At the DFT-r2SCAN level, Mg on Al's site in zinc-blende AlAs (F-43m) (charge -1) shows a Mg-As bond length (4 nearest As atoms) of 2.55 Å and a Mg–As bond-stretching stiffness for each of the 4 As atoms closest to Mg of 4.7 eV/Å².
According to DFT-r2SCAN, the point defect Mg_{B} in cubic BAs (charge -1) has a Mg-As bond length (4 nearest As atoms) of 2.35 Å and a Mg–As bond-stretching stiffness for each of the 4 As atoms closest to Mg of 10.8 eV/Å².